formula	symmetry	functional	result	lab value
La2CoNi2	C2/m	r2SCAN	magnetic moment 0.00 μB/atom	-
LiGdSe2	I41/amd	r2SCAN	energy above hull 11 meV/atom; cohesive energy 4.57 eV/atom; density 5.58 g/cm³	-
Cu12ZnAl3	P4/mmm	r2SCAN	states at the Fermi level 0.30 per eV per atom	-
Y4ScS5	I4/mmm	r2SCAN	resistivity times mean free path along worst axis 12.2 ×10⁻¹⁶ Ω m²	-
Y2S3	C2/c	HSE06	calculated band gap 2.67 eV	Y2S3 (monoclinic, P21/m): band gap 2.58 eV
Cs2Cu2TiS4	P4_2/mcm	r2SCAN+rVV10	formation energy -1.27 eV/atom	-
Na3Li2PuO6	C2/m	r2SCAN+U	nearest neighbours (Pu–O) 1.99 Å; nearest neighbours (Li–O) 2.18 Å; nearest neighbours (Na–O) 2.32 Å	-
Sr2YMn3O8	P4/mmm	r2SCAN+U	plasma frequency 2.76 eV; rms Fermi velocity 5.93 ×10⁵ m/s; resistivity times mean free path 38.4 ×10⁻¹⁶ Ω m²; lowest plasma frequency 0.01 eV; highest plasma frequency 3.38 eV; resistivity times mean free path along best axis 25.6 ×10⁻¹⁶ Ω m²	-
Sc6NiPd5	Immm	r2SCAN	plasma frequency 5.98 eV; rms Fermi velocity 6.27 ×10⁵ m/s; resistivity times mean free path 9.02 ×10⁻¹⁶ Ω m²; lowest plasma frequency 5.74 eV; highest plasma frequency 6.12 eV; resistivity times mean free path along best axis 8.54 ×10⁻¹⁶ Ω m²	-
Lu4Hf3O12	P-1	r2SCAN	bulk over shear modulus 2.10; longitudinal sound speed 5.49 km/s; transverse sound speed 2.96 km/s; mean sound speed 3.31 km/s; Debye temperature 423 K; minimum lattice thermal conductivity 1.2 W/(m K)	-
C9H20Br5N	I-4	HSE06	calculated band gap 3.68 eV	-
Rh(Se2O5)(SeO4)	Cc	r2SCAN	gap slope with pressure 5.8 meV/GPa; calculated gap slope with log volume -0.30 eV; calculated least direct gap slope with log volume -0.13 eV; log moment slope with log volume 0.08; hydrostatic bulk modulus 52.2 GPa	-
CsNp(SO4)2	P21/c	r2SCAN	elastic constant (C11) 59.4 GPa; elastic constant (C12) 22.4 GPa; elastic constant (C13) 28.4 GPa; elastic constant (C22) 32.7 GPa; elastic constant (C23) 22.0 GPa; elastic constant (C33) 68.5 GPa	-
Fe3Al4	I4/mmm	r2SCAN	mean Bader basin volume (Fe) 17.5 Å³; mean Bader basin volume (Al) 9.1 Å³	-
Mg3NiO4	Pm-3m	r2SCAN	Neel temperature 474 K; mean field temperature 653 K; Curie Weiss temperature -669 K; magnon bandwidth 192 meV; fastest magnon speed 71 km/s	-
Y5Si4	P2_1/c	r2SCAN	elastic constant (C44) 46.8 GPa; elastic constant (C55) 49.9 GPa; elastic constant (C66) 52.8 GPa; elastic constant (C15) -0.5 GPa; elastic constant (C25) 0.1 GPa; elastic constant (C35) -21.4 GPa	-